{"compound": "N at the coincidence interface of Ru(0001) with Si-terminated 3C-SiC(111)", "system": "one solute atom per 0.76 nm², matched at 4:3 surface cells, rotated by 30°, SiC strained by 1.4% and 1.4%", "method": "RPBE", "remark": "the same calculation in r2SCAN missed its lab check; an idealized interface, with no sites tried inside the SiC", "Rice-Wang ΔW_sep per solute, solute retained on the cleaved Ru surface (< 0 embrittling) [eV]": -1.23}
{"compound": "S substituting for W at the coincidence interface of tetragonal WSi2(110) with Ti-terminated TiN(111)", "system": "one solute atom per 0.71 nm², matched at 4:9 surface cells, rotated by 0.2°, TiN strained by 1.2% and 0.4%", "method": "PBEsol", "remark": "the same calculation in r2SCAN missed its lab check; an idealized interface, with no sites tried inside the TiN; the conductor would break within itself first", "free-surface minus interface segregation energy per solute atom (Rice-Wang, negative = embrittling), with the solute on the WSi2 fracture surface [eV]": -2.94}
{"compound": "Ti-for-Al substitution at the Σ5 (310)[001] symmetric tilt grain boundary in RhAl of CsCl type", "system": "areal solute density 1/0.84 nm⁻²", "method": "RPBE", "remark": "not checked against measurements", "Rice-Wang change in work of separation per solute atom, solute at its most stable site on either fracture surface (negative if embrittling) [eV]": -0.07}
{"compound": "Sn at the Σ13 (510)[001] symmetric tilt grain boundary in bcc Mo", "system": "one solute atom per 0.76 nm²", "method": "RPBE", "remark": "only its sign in r2SCAN was checked against measurements", "Rice-Wang change in work of separation per solute atom, solute at its most stable site on either fracture surface (negative if embrittling) [eV]": -1.64}
{"compound": "F segregated at the Σ5 (310)[001] symmetric tilt grain boundary in fcc Ir", "system": "areal solute density 1/0.94 nm⁻²", "method": "r²SCAN", "remark": "only its sign was checked against measurements; a lower, rearranged form isn't counted", "free-surface minus interface segregation energy per solute atom (Rice-Wang, negative = embrittling), with the solute at its as-cleaved surface site [eV]": -2.34, "change in work of separation per unit area (solute left in its as-cleaved position) [J m-2]": -0.40}
{"compound": "Cl-doped Σ3 (111)[1-10] symmetric tilt grain boundary of fcc Cu", "system": "areal solute density 1/0.66 nm⁻²", "method": "PBEsol", "remark": "only its sign in r2SCAN was checked against measurements", "free-surface minus interface segregation energy per solute atom (Rice-Wang, negative = embrittling), with the solute at its as-cleaved surface site [eV]": -2.82}
{"compound": "Mn segregant at the Ti-terminated Mo(110)/TiN(111) coincidence interface", "system": "one solute per 0.98 nm² of interface, lattice-matched at 14:13 surface cells with a 0.8° twist, mismatch strain of 0.2% and -2.7% taken up by TiN", "method": "PBEsol", "remark": "the same calculation in r2SCAN missed its lab check; an idealized interface, with no sites tried inside the TiN", "free-surface minus interface segregation energy per solute atom (Rice-Wang, negative = embrittling), with the solute on the TiN fracture surface [eV]": 0.72}
{"compound": "Cl substituting for Si at the (211) twin boundary in C11b MoSi2", "system": "one solute atom per 0.85 nm²", "method": "r²SCAN", "remark": "not checked against measurements", "free-surface minus interface segregation energy per solute atom (Rice-Wang, negative = embrittling), with the solute at its as-cleaved surface site [eV]": -2.87, "change in work of separation per unit area (solute left in its as-cleaved position) [J m-2]": -0.54, "free surface segregation energy E_seg (bulk MoSi2 substitutional reference, solute not moved from its as-cleaved site, exothermic negative) [eV]": -4.65}
{"compound": "Zr substituting for Ni at the Σ5 (210)[001] symmetric tilt grain boundary in CsCl-type NiAl", "system": "one solute atom per 0.73 nm²", "method": "PBEsol", "remark": "not checked against measurements; a lower, rearranged form isn't counted", "Rice-Wang change in work of separation per solute atom, solute at its most stable site on either fracture surface (negative if embrittling) [eV]": -1.62}
{"compound": "Cu substituting for Si at the Σ11 (113)[1-10] symmetric tilt grain boundary in fluorite CoSi2", "system": "one solute atom per 0.94 nm²", "method": "r²SCAN", "remark": "not checked against measurements; the host has moments that may be an artifact; the fracture surfaces are metastable", "Rice-Wang change in work of separation per solute atom, solute at its most stable site on either fracture surface (negative if embrittling) [eV]": -0.27, "change in work of separation per area, solute in the most favourable surface site on either side of the fracture [J m-2]": -0.05, "segregation energy at the free surface for the solute in its preferred site on either fracture surface, zero at a substitutional site in bulk CoSi2 (negative = segregates) [eV]": -1.54}
{"compound": "C at the coincidence interface of Al(111) with Al2-terminated α-Al2O3(0001)", "system": "one solute per 0.83 nm² of interface, lattice-matched at 3:1 surface cells with a 30° twist, mismatch strain of 2.8% and 2.8% taken up by Al2O3", "method": "PBEsol", "remark": "the same calculation in r2SCAN missed its lab check; an idealized interface, with no sites tried inside the Al2O3; the interface's composition is only metastable; a lower, rearranged form isn't counted; the fracture surfaces are metastable; the conductor would break within itself first; the functionals rank two forms differently", "free-surface minus interface segregation energy per solute atom (Rice-Wang, negative = embrittling), with the solute on the Al2O3 fracture surface [eV]": 0.43}
{"compound": "S substituting for Co at the coincidence interface of B20 CoSi(001) with O-terminated α-quartz SiO2(0001)", "system": "one solute atom per 1.54 nm², matched at 8:7 surface cells, rotated by 0°, SiO2 strained by 2.9% and 1.8%", "method": "RPBE", "remark": "the same calculation in r2SCAN missed its lab check; an idealized interface, with no sites tried inside the SiO2; the partner has distorted; the host has moments that may be an artifact; the interface was relaxed in a higher electronic state; a lower, rearranged form isn't counted; the conductor would break within itself first; the fracture surfaces are metastable; the bare oxygen-rich face may have a lower form", "free-surface minus interface segregation energy per solute atom (Rice-Wang, negative = embrittling), with the solute on the CoSi fracture surface [eV]": -1.48}
{"compound": "S at the coincidence-site interface formed by joining Cu(111) to Ti(0001)", "system": "solute coverage 1 atom per 0.66 nm², 4:3 coincidence cell, 30° rotation, Ti strained -0.6% and -0.6%", "method": "RPBE", "remark": "the same calculation in r2SCAN missed its lab check; an idealized interface, with no sites tried inside the Ti; the conductor would break within itself first", "Rice-Wang ΔW_sep per solute, solute retained on the cleaved Ti surface (< 0 embrittling) [eV]": -2.86}
{"compound": "Nb at the Mo(110)/bcc Ta(110) coincidence interface", "system": "solute coverage 1 atom per 0.63 nm², 9:8 coincidence cell, 19.5° rotation, Ta strained 1.1% and 1.1%", "method": "PBEsol", "remark": "the same calculation in r2SCAN missed its lab check; an idealized interface, with no sites tried inside the Ta; an atom of the conductor has entered the other material", "Rice-Wang ΔW_sep per solute, solute retained on the cleaved Mo surface (< 0 embrittling) [eV]": -0.23}
{"compound": "S at the Cu site of the metastable Σ5 (310)[001] symmetric tilt boundary in θ-phase CuAl2", "system": "areal solute density 1/0.91 nm⁻²", "method": "RPBE", "remark": "not checked against measurements", "free-surface minus interface segregation energy per solute atom (Rice-Wang, negative = embrittling), with the solute at its as-cleaved surface site [eV]": -0.70}
{"compound": "Sn on the Ni site at the (110) twin boundary in MnP-type NiSi", "system": "areal solute density 1/0.68 nm⁻²", "method": "RPBE", "remark": "not checked against measurements; the fracture surfaces are metastable", "Rice-Wang change in work of separation per solute atom, solute at its most stable site on either fracture surface (negative if embrittling) [eV]": -3.43}
{"compound": "Cu impurity at the (11-23) symmetric tilt boundary with [1-100] tilt axis in hexagonal close-packed Ru", "system": "areal solute density 1/0.83 nm⁻²", "method": "RPBE", "remark": "only its sign in r2SCAN was checked against measurements", "free-surface minus interface segregation energy per solute atom (Rice-Wang, negative = embrittling), with the solute at its as-cleaved surface site [eV]": -0.80}
{"compound": "substitutional Cl on the Al site at the RuAl(110)/Ti(0001) coincidence interface", "system": "solute coverage 1 atom per 1.26 nm², 10:18 coincidence cell, 5.3° rotation, Ti strained -2.2% and -4.2%", "method": "r²SCAN", "remark": "this method missed its lab check; an idealized interface, with no sites tried inside the Ti; the conductor would break within itself first", "free-surface minus interface segregation energy per solute atom (Rice-Wang, negative = embrittling), with the solute on the RuAl fracture surface [eV]": -2.53, "W_sep(segregated) − W_sep(clean) per unit area, solute on the RuAl fracture surface [J m-2]": -0.32}
{"compound": "Si at the coincidence-site interface formed by joining Cu(111) to Ru(0001)", "system": "solute coverage 1 atom per 0.72 nm², 13:12 coincidence cell, 16.1° rotation, Ru strained -2.7% and -2.7%", "method": "PBEsol", "remark": "the same calculation in r2SCAN missed its lab check; an idealized interface, with no sites tried inside the Ru; the conductor would break within itself first", "Rice-Wang ΔW_sep per solute, solute retained on the cleaved Ru surface (< 0 embrittling) [eV]": 0.26}
{"compound": "Cl impurity at the coincidence-matched Rh(111)/Ta(110) (bcc) heterointerface", "system": "solute coverage 1 atom per 0.75 nm², 6:5 coincidence cell, 19.5° rotation, Ta strained -0.4% and -2.4%", "method": "RPBE", "remark": "the same calculation in r2SCAN missed its lab check; an idealized interface, with no sites tried inside the Ta; the conductor would break within itself first", "Rice-Wang ΔW_sep per solute, solute retained on the cleaved Ta surface (< 0 embrittling) [eV]": -5.15}
{"compound": "atomic nitrogen at the coherent boundary between (111)-oriented Cu and two-layer h-BN", "system": "one solute per 0.66 nm² of interface, lattice-matched at 1:1 surface cells with a 0° twist, mismatch strain of 0.7% and 0.7% taken up by BN", "method": "r2SCAN+rVV10", "remark": "the same calculation in r2SCAN missed its lab check; an idealized interface, with no sites tried inside the BN", "Rice-Wang ΔW_sep per solute, solute retained on the cleaved Cu surface (< 0 embrittling) [eV]": 0.12, "change in work of separation per unit area (solute on the Cu fracture surface) [J m-2]": 0.03}
{"compound": "interstitial N at the coincidence interface of Al3Sc(111) with two sheets of graphene", "system": "one solute atom per 0.87 nm², matched at 3:16 surface cells, rotated by 30°, graphene strained by 1.8% and 1.8%", "method": "RPBE+D4", "remark": "the same calculation in r2SCAN missed its lab check; an idealized interface, with no sites tried inside the graphene", "strengthening/embrittling energy per solute atom in the Rice-Wang model (solute on the cleaved graphene face, embrittling when negative) [eV]": 5.51}
{"compound": "Ag-for-Al substitution at the Σ5 (310)[001] symmetric tilt grain boundary in RuAl of CsCl type", "system": "areal solute density 1/0.84 nm⁻²", "method": "PBEsol", "remark": "not checked against measurements", "free-surface minus interface segregation energy per solute atom (Rice-Wang, negative = embrittling), with the solute at its as-cleaved surface site [eV]": 0.00}
{"compound": "As occupying an interfacial Si site in the coincidence-matched Si-terminated CoSi2(111)/Ti(0001) heterostructure", "system": "solute coverage 1 atom per 0.86 nm², 7:12 coincidence cell, 10.9° rotation, Ti strained -2.2% and -2.2%", "method": "PBEsol", "remark": "the same calculation in r2SCAN missed its lab check; an idealized interface, with no sites tried inside the Ti; the partner has distorted; the fracture surfaces are metastable; the interface was relaxed in a higher electronic state; the conductor would break within itself first", "free-surface minus interface segregation energy per solute atom (Rice-Wang, negative = embrittling), with the solute on the CoSi2 fracture surface [eV]": -0.66}